Computed values

We ran r²SCAN+rVV10//rev-vdW-DF2 on AlH2 adsorbed on Al/Ni-terminated NiAl(110) (remark: the same calculation in rev-vdW-DF2 missed its lab check) and found that its energy of formation from Al(s) and H₂(g) is -0.82 eV.
When SiCl₂CH₂CHCH₂* ⟶ SiClCH₂CHCH₂* + Cl* at the Ni-terminated (100) facet of δ-phase Ni₂Si (lattice constants b < a < c) is calculated with harmonic transition-state theory on optB88-vdW//rev-vdW-DF2 (remark: the same calculation in rev-vdW-DF2 missed its lab check on barriers), the lg(k_fwd/s⁻¹) at 200 °C is 9.6, the lg(k_fwd/s⁻¹) at 300 °C is 10.2, the lg(k_fwd/s⁻¹) at 400 °C is 10.6 and the log10 of the reverse rate constant in s⁻¹ at 300 °C, per site at unit coverages is 11.2.
When Pca2₁ Hf₀.₅Zr₀.₅O₂ with 6.25% Gd on cation sites, compensated by vacancies on 1.56% of O sites ((111) layer biaxially strained by +2%, one Hf₁₅Zr₁₅Gd₂O₆₃ quasirandom cell, no configurational averaging) is calculated with r²SCAN+rVV10, the CN_eff(O) is 3.3 and the average bond length lav of O is 2.151 angstrom.
We ran transition-state theory on optB88-vdW//r²SCAN+rVV10 on the reaction O-H* + Zr(NMe2)4 → O-Zr(NMe2)3* + HNMe2 (Zr(NMe2)4 = tetrakis(dimethylamido)zirconium) at a full inhibitor layer of acetic acid (bound by AcOH + OH* → C2H3O2* + H2O; 3.4 per nm²), less one molecule per cell, on amorphous SiO2 with 4.1 OH per nm² (1.45 nm² cell, gas at 10 Pa) (remark: not checked against measurements; from a constrained structure, not a true saddle; one patch of a glass that a learned potential made; the slab has a lower form; with estimated vibrations) and found that its log10 of the net rate per site in s⁻¹ at 150 °C, for this reaction in the absence of competing ones is 4.2, its log10 of the net rate per site in s⁻¹ at 250 °C, for this reaction in the absence of competing ones is 4.1 and its log10 of the net rate per site in s⁻¹ at 350 °C, for this reaction in the absence of competing ones is 3.8.
We ran r²SCAN+rVV10 on the etch step (*Si)GeI3 → *SiI + GeI2(g) (GeI2 leaving) on H-terminated Si(111) (one H per surface Si atom) (in-plane cell area of 1.15 nm²) and found that its length of the newly formed Si–I bond in the product is 2.48 angstrom.
When H₂S adsorbed on Ge(110)-(1×1)-H with monolayer H termination of the top Ge atoms (molecularly adsorbed at 0.74 per nm²) is calculated with r²SCAN+rVV10, the surface distortion energy is 0.00 eV, the ΔE_def of the adsorbate is 0.00 eV, the interaction energy of the deformed adsorbate and surface is -0.15 eV, the ΔEc,nl on adsorption (nonlocal dispersion term) is -0.09 eV, the zero-point energy change upon adsorption (ΔZPE) is 0.03 eV and the highest adsorbate harmonic frequency is 2699 cm^-1.
When cobalt substituted on the Cu sublattice at the symmetric (112)[11̄0] tilt grain boundary in θ-CuAl₂ (GB solute coverage = 1.21 atoms nm⁻²) is calculated with r²SCAN (remark: not checked against measurements; may include another fault beside the boundary; a lower structure may exist), the E_seg (best site, relative to the matching site in bulk CuAl₂, negative if bound) is -0.54 eV.
We ran r²SCAN on an oxygen vacancy (V_O) in hexagonal La₂O₃ (O site with La coordination number 4 and average bond distance 2.39 Å, supercell moment 1 μB for charge -1, 2 μB for charge -2, metastable atomic arrangement for charge -1) (remark: one charge is never the lowest (negative U); the spin is unsure; the host also self-traps holes; such values missed their lab check) and found that its PL FWHM (0 K, hole capture, initial charge -2) is 0.42 eV.
We ran rev-vdW-DF2 on the reaction CF3C(O)CC(O)O* → CF2C(O)CC(O)O* + F* on Cu(111) (remark: this method missed its lab check) and found that its ETS − EIS, with the adsorbed reactant as initial state is 0.84 eV.
When the gas-phase dissociation MoCpCl(CO) → MoCl(CO) + Cp is calculated with B2GP-PLYP-D3(BJ)//ωB97X-D3(BJ) (remark: not checked against measurements), the dissociation energy at 0 K is 4.11 eV.
We ran a collision-limit estimate on ωB97M(2)//PBE0-D3(BJ) on the gas-phase reaction Ta(NEt)(NEtMe)3 → Ta(NEt)(NEtMe)2 + NEtMe (remark: not checked against measurements) and found that its log10 of the upper-bound first-order rate constant (s⁻¹) in the high-pressure limit at 200 °C is -21.8, its log10 of the upper-bound first-order rate constant (s⁻¹) in the high-pressure limit at 300 °C is -14.4 and its log10 of the upper-bound first-order rate constant (s⁻¹) in the high-pressure limit at 400 °C is -9.1.
When the gas-phase reaction WOF4(OH2) → WOF4 + H2O is calculated with a collision-limit estimate on r²SCAN-D4//PBE0-D3(BJ) (remark: not checked against measurements), the log10 of the upper-bound first-order rate constant (s⁻¹) in the high-pressure limit at 200 °C is 8.7, the log10 of the upper-bound first-order rate constant (s⁻¹) in the high-pressure limit at 300 °C is 10.0 and the log10 of the upper-bound first-order rate constant (s⁻¹) in the high-pressure limit at 400 °C is 10.9.
When the reaction CH3C(CH2)OH* → CH3C(CH)OH* + H* on Co/Si-terminated CoSi2(110) is calculated with optB88-vdW//rev-vdW-DF2 (remark: the same calculation in rev-vdW-DF2 missed its lab check), the ETS − EIS, with the adsorbed reactant as initial state is 1.06 eV and the TS energy vs. gas-phase reactant is -0.31 eV.
We ran r²SCAN-D4//ωB97X-D3(BJ) on the vapor-phase ligand metathesis of SiCl₄ with AlH(CH₃)₂ giving SiHCl₃ and Al(CH₃)₂Cl (remark: not checked against measurements) and found that its heat of reaction ΔH at 298 K is -87.2 kJ mol⁻¹.
When the reaction TeF₅(g) → TeF₄(g) + F(g) is calculated with r²SCAN-D4//ωB97X-D3(BJ) (remark: not checked against measurements), the dissociation energy at 0 K is 1.97 eV.
We ran HSE06 on r²SCAN geometries on an In atom (bonded to 5 O; 3.79 Å from the defect) at an O vacancy holding two H (charge 0; as two H on metals; the missing O was bonded to 1 In, 1 Ga and 1 Zn; nearest metals Ga at 1.7 Å, Zn at 1.8 Å, In at 2.7 Å, Zn at 2.8 Å and In at 3.5 Å) in InGaZnO₄ in a low-density amorphous state at 5.24 g/cm³ (remark: such values missed their lab check, which had only other elements; a learned potential made the glass) and found that its ¹¹⁵In C_Q is 282 MHz.